Simulation summary

## ordered RbGaSi0.5Ge0.5 (space group P-6m2), +3% biaxial strain in the (0001) plane, other dimensions held
BEEF-vdW results
lowest optical phonon at the zone centre (negative if imaginary): 46.60 cm⁻¹

## kawazulite (Bi2Te2Se), +5.4% shear strain between [11-20] and [1-100]
rVV10 results
lowest optical phonon at the zone centre (negative if imaginary): 33.67 cm⁻¹

## stannite-type Cu2ZnGeTe4
WC results
lowest optical phonon at the zone centre (negative if imaginary): 46.53 cm⁻¹

## LiMgP (space group P6_3mc)
DFT (PBEsol) results
lowest optical phonon at the zone centre (negative if imaginary): 127.8 cm⁻¹
mean lattice thermal conductivity at 300 K: 6.201 W/(m K)
lattice thermal conductivity across the c axis at 300 K: 6.175 W/(m K)
lattice thermal conductivity along the c axis at 300 K: 6.253 W/(m K)
mean lattice thermal conductivity at 300 K with a single isotope of each element: 6.271 W/(m K)